First-principles data

[r2SCAN] diffusion of the Mo self-interstitial along the coincidence interface of tetragonal MoSi2(110) with Ta-terminated WC-type TaN(0001), 4:9 heterointerface supercell, azimuthal angle 0.1°, misfit strain of 2.8% and 2.5% accommodated in TaN (remark: this method missed its lab check; an idealized interface; may depend on the cell's width; the defect's lowest form includes an antisite, and might come apart): point-defect segregation energy from bulk MoSi2 (negative if exothermic) = -3.56 eV
[RPBE] diffusion of the pair of substitutional B and a vacancy on Si sites along the coincidence interface of tetragonal MoSi2(110) with N-terminated TiN(111), matched at 4:9 surface cells, rotated by 0.1°, TiN strained by 0.9% and 0.6% (remark: the same calculation in r2SCAN missed its lab check; an idealized interface): point-defect segregation energy from bulk MoSi2 (negative if exothermic) = -2.09 eV
[PBEsol] diffusion of the interstitial B along the (112)[1-10] symmetric tilt grain boundary in C11b MoSi2 (remark: not checked against measurements): point-defect segregation energy from bulk MoSi2 (negative if exothermic) = -1.48 eV